Computed values

PBEsol predicts that polar orthorhombic (Pca21) HfO2 with In on 12.5% of the cation sites and Ta on 12.5% of the cation sites (stress-free, one quasi-random Hf24In4Ta4O64 cell, single domain, axis 1 the long one and 3 along the polarization as counted from fluorite) (remark: not checked against measurements) has a 33 component of the piezoelectric strain tensor d of -2.2 pm/V, a 31 component of the piezoelectric strain tensor d of -5.4 pm/V, a 32 component of the piezoelectric strain tensor d of -1.2 pm/V, a 15 component of the piezoelectric strain tensor d of -3.9 pm/V, a 24 component of the piezoelectric strain tensor d of 7.5 pm/V and a d33,f piezo coefficient of a clamped thin film (c-axis direction) of -4.06 pm/V.